Simulation summary

gas-phase dissociative ionization e⁻ + InCl2(NEtMe) → InCl2⁺ + NEtMe + 2 e⁻ by B2GP-PLYP-D3(BJ)//ωB97X-D3(BJ) (remark: not checked against measurements) => 0 K thermochemical threshold energy 10.54 eV